Simulation summary

[PBEsol] PtNi2Ag3O6 (C2/m), neutral missing Ag atom (site 1 of 2), 36-atom cell: density of states within about 0.4 eV of the Fermi energy = 0.333 states/eV per atom, spin polarization near EF = 71.31 %, total spin moment per cell = 7.94 μB, maximum spin magnetic moment on a single atom = 1.270 μB
[optB86b-vdW+SOC] TiCuAl4 (I4/mmm): density of states within about 0.4 eV of the Fermi energy = 0.811 states/eV per atom
[HSE06] Pt2S2SeTe (P2/m), neutral S-on-Se antisite defect, 24-atom cell: density of states within about 0.4 eV of the Fermi energy = 0.081 states/eV per atom
[r²SCAN+SOC] Ba2Pd4ZnAs3 (P-4m2): density of states within about 0.4 eV of the Fermi energy = 0.477 states/eV per atom
[PBEsol] Pd2Ni (C2/m): density of states within about 0.4 eV of the Fermi energy = 1.549 states/eV per atom, spin polarization near EF = -46.17 %, maximum spin magnetic moment on a single atom = 0.881 μB
[r2SCAN] RuNi6Zn (P4/mmm): density of states within about 0.4 eV of the Fermi energy = 1.326 states/eV per atom
[HISS] MnFe3Si4 (R3), Mo-for-Fe substitution, 1 in 12: density of states within about 0.4 eV of the Fermi energy = 0.159 states/eV per atom, spin polarization near EF = 15.72 %, total spin moment per cell = 29.96 μB, maximum spin magnetic moment on a single atom = 3.167 μB
[r2SCAN] La6AuGa (C2/m): density of states within about 0.4 eV of the Fermi energy = 0.962 states/eV per atom